Computed values

DFT (r2SCAN) predicts that a sheet of HfSSe (space group P3m1) (1 layer) (remark: doubtful) has an electron affinity χ of 5.0 eV.

DFT-PBEsol predicts that the (11-20) surface of Ga2AlAs3 (space group P3m1) (4.0 Å film) has an electron affinity χ of 3.8 eV.

DFT (r2SCAN) predicts that Na$_2$CoFeF$_6$(110) (space group C2/m, no. 12) (8.9 Å slab) has an electron affinity χ of 3.8 eV.

optB88-vdW gives a sheet of rucklidgeite (PbBi$_2$Te$_4$) (2-layer-thick film) an electron affinity χ of 4.7 eV.

HSE06@PBE gives ordered Ba$_{0.5}$Sr$_{0.5}$O(11-20) (space group R-3m, no. 166) (5.7 Å slab) an electron affinity χ of 1.5 eV.

In the lab, SnS2 (P-3m1) shows an electron affinity of 4.16 eV (single crystal, 300 K, slight surface contamination, possible band bending, XPS and IPES). PBE+D3(BJ) predicts that a sheet of 2H-SnS2 (space group P-3m1) (4 layers) has an electron affinity χ of 5.2 eV.

DFT-PBE gives Li$_2$CaGeO$_4$(100) (space group I-42m, no. 121) (10.3 Å slab) an electron affinity χ of 3.4 eV.

In experiments on InN (P63mc), the electron affinity is 5.8 eV. DFT-PBEsol gives the (11-20) surface of wurtzite InN (space group P63mc) (7.2 Å film) an electron affinity χ of 4.9 eV.

DFT-PBEsol predicts that rutile GeO$_2$(001) (4.3 Å slab) has an electron affinity χ of 6.3 eV.

DFT-PBEsol predicts that the (11-20) surface of InGaNAs (space group P3m1) (3.6 Å film) has an electron affinity χ of 3.8 eV.

rev-vdW-DF2 predicts that a sheet of ordered Sn$_{0.75}$Si$_{0.25}$S$_2$ has an electron affinity χ of 5.8 eV.

DFT (LDA) predicts that a sheet of GaSe has an electron affinity χ of 3.9 eV.

DFT (LDA) gives SnSi$_2$Ge$_3$(100) (space group I-4m2, no. 119) (6.1 Å layer with hydrogen surface passivation) an electron affinity χ of 3.3 eV.

HSE03 predicts that a neutral titanium vacancy in a sheet of TiSTe (biaxial strain ε$_∥$ = +3%, cell size 36 atoms) (remark: doubtful) has an electron affinity χ of 5.5 eV.

PBE+D3 gives a sheet of ordered BiOCl$_{0.75}$Br$_{0.25}$ (space group Amm2, no. 38) (1 layer thick) an electron affinity χ of 4.7 eV.

HSE06@PBE predicts that a sheet of Sb$_2$Se$_2$Te (space group R3m, no. 160) (3-layer-thick film) (remark: doubtful) has an electron affinity χ of 4.1 eV.